With r2SCAN+rVV10, we obtain for a gain peak (mostly the O-H stretch of hydrogen-bonded OH bonded to Hf and Si) in the infrared difference spectrum (after less before, reacting groups only, field normal to the surface, 20 cm-1 line width) of the step O-HfCl3* + H2O2 → O-HfCl2(OOH)* + HCl (earlier: HfCl4 binds at O-H and loses Cl as HCl) on (101)-oriented alpha-cristobalite SiO2 with 4.9 Q3 Si-OH surface sites per nm² (1.6 nm² cell) (remark: such values missed their lab check in r2SCAN+rVV10; the product may have lower forms) a harmonic wavenumber of 3496 cm-1.

With rev-vdW-DF2, we obtain for the band of the Mo-O stretch of O bonded to Mo and Ti (mixed with the Ti-O stretch of O bonded to Mo and Ti; the lower in wavenumber of 2 such; one mode per cell) at the reacting site after the step MoO2Cl2 → MoO2Cl* + Cl* on bare TiN(100) (1.2 nm² cell) (remark: such values missed their lab check in r2SCAN+rVV10; the product may have lower forms) a harmonic wavenumber of 700 cm-1.

With PBEsol, we obtain for the band of the antisymmetric N-C stretch of CH3 bonded to N (the higher in wavenumber of 2 such; 2 modes per cell) at the reacting site after the step N-H* + Hf(NMe2)4 → N-Hf(NMe2)3* + HNMe2 on AlN(10-10) surface with each top-layer Al capped by one NH2 and each top-layer N by one H (0.9 nm² cell) (remark: the product may have lower forms) a harmonic wavenumber (intensity-weighted mean) of 1176 cm-1.

Calculations on a gain peak (mostly the scissor of NH2 bonded to Hf) in the infrared difference spectrum (after less before, reacting groups only, field normal to the surface, 20 cm-1 line width) of the step N-Hf(NH2)(NEtMe)2* + NH3 → N-Hf(NH2)2(NEtMe)* + HNEtMe (earlier: Hf(NEtMe)4 binds at N-H and loses NEtMe as HNEtMe, then NH3 replaces the grafted group's NEtMe with NH2, releasing HNEtMe) on β-Si3N4(0001) with 6.0 NH2 and 6.0 NH per nm² (1.5 nm² cell) with r2SCAN+rVV10 (remark: such values missed their lab check in r2SCAN+rVV10; the product may have lower forms) yield a harmonic wavenumber of 1528 cm-1.

Calculations on the band of the bend of OH bonded to Hf (one mode per cell) at the reacting site before the step O-H* + TiCl4 → O-TiCl3* + HCl on hydroxylated monoclinic HfO2(-111), with 2.3 terminal OH and 2.3 bridging OH per nm² (1.3 nm² cell) with r2SCAN+rVV10 (remark: such values missed their lab check in r2SCAN+rVV10) yield a harmonic wavenumber of 693 cm-1.

With r2SCAN+rVV10, we obtain for the band of the umbrella of CH3 bonded to Al (2 modes per cell) at the reacting site after the step O-H* + AlMe3 → O-AlMe2* + CH4 on amorphous InGaZnO4 with a surface OH density of 6.9 nm⁻² (1.2 nm² cell) (remark: such values missed their lab check in r2SCAN+rVV10; one small patch, and a learned potential made the glass; the product may have lower forms) a harmonic wavenumber (intensity-weighted mean) of 1190 cm-1 and a harmonic wavenumber with D in place of H of 937 cm-1.

With PBEsol at r2SCAN's lattice, we obtain for B_Si–Si_Hf in hafnium orthosilicate (space group I41/amd, No. 141) (charge -1, Cs symmetry, local vibrational mode: the 3rd highest of 3, in a phonon gap) (remark: its lab check passed, but had no case like this) a harmonic wavenumber (96-site cell, one k-point) of 778 cm-1.

With rev-vdW-DF2, we obtain for the band of the Ru-W stretch of W bonded to four F and three Ru (mixed with the Ru-F stretch of F bonded to Ru and W; one mode per cell) at the reacting site after the step WF5* → WF4* + F* (earlier: WF6 dissociates at its bond to F) on bare ruthenium (0001) substrate (1.0 nm² cell) (remark: such values missed their lab check in r2SCAN+rVV10; the product may have lower forms) a harmonic wavenumber of 286 cm-1.

With rev-vdW-DF2, we obtain for the band of the Cu-O stretch of O bonded to three Cu and Hf (mixed with the antisymmetric Hf-O stretch of O bonded to three Cu and Hf; the lower in wavenumber of 2 such; one mode per cell) at the reacting site after the step HfCl4 → HfCl3* + Cl* on bare Cu2O(111) (1.2 nm² cell) (remark: such values missed their lab check in r2SCAN+rVV10; another termination may be more stable; the product may have lower forms) a harmonic wavenumber of 639 cm-1.

Calculations on Mg_Si in 4H-silicon carbide (4H polytype, charge -1, nearly C3v symmetry, local vibrational mode: the 2nd highest of 4, mostly of atoms other than the defect's Mg, in a phonon gap) with HSE06 at r2SCAN's lattice (remark: its lab check passed, but had no case like this) yield a harmonic wavenumber (96-site cell, one k-point) of 700 cm-1.

With r2SCAN, we obtain for F_O–Si_La in A-type lanthana (charge +2, at a 6-fold site of O, Cs symmetry, local vibrational mode: the 3rd highest of 4, mostly of atoms other than the defect's Si and F) (remark: its lab check passed, but had no case like this) a harmonic wavenumber of 795 cm-1, a harmonic wavenumber (70-site cell, one k-point) of 797 cm-1, a harmonic wavenumber (³⁰Si in place of ²⁸Si at the defect's Si) of 794 cm-1 and a harmonic wavenumber (¹⁸O in place of ¹⁶O at an O 1.68 Å from the defect's Si) of 784 cm-1.

Calculations on the band of the Mo-O stretch of O bonded to Mo (one mode per cell) at the reacting site after the step MoO2Cl* → MoO2* + Cl* (earlier: MoO2Cl2 dissociates at its bond to Cl) on clean Ge(100)-p(2×2) with buckled dimers (1.3 nm² cell) with rev-vdW-DF2 (remark: the product may have lower forms) yield a harmonic wavenumber of 916 cm-1.

Calculations on Al on Ga's site next to interstitial Be in wurtzite GaN (space group P63mc) (charge +2, Cs symmetry, local vibrational mode: the 2nd highest of 10 found about its light atoms) with RPBE at r2SCAN's lattice (remark: further local modes may be missing) yield a harmonic wavenumber of 819 cm-1.

Calculations on V_S–H_i in 2H-tungsten disulphide (space group P63/mmc, No. 194) (2H polytype, at the measured lattice, charge -1, C3v symmetry, local vibrational mode: the 2nd highest of 2, 2-fold degenerate) with r2SCAN (remark: the ground state's spin is unsure) yield a harmonic wavenumber of 498 cm-1 and a harmonic wavenumber (from the fewer displacements used to compare functionals) of 500 cm-1.

With PBEsol, we obtain for Ti_Mo–H_i in 2H-molybdenum disulphide (2H polytype, at the measured lattice, charge -1, Cs symmetry, local vibrational mode: the 3rd highest of 3, a bend or wag of H across its bond to S) (remark: the structure may be metastable in r2SCAN) a harmonic wavenumber of 497 cm-1.

Calculations on Be on In's site next to Mg on In's site in zinc-blende InP (space group F-43m) (charge 0, Cs symmetry, local vibrational mode: the 3rd highest of 11 found about its light atoms) with HSE06 at r2SCAN's lattice (remark: the defect has a further local mode, which wasn't calculated; further local modes may be missing) yield a harmonic wavenumber (64-site cell, one k-point) of 398 cm-1.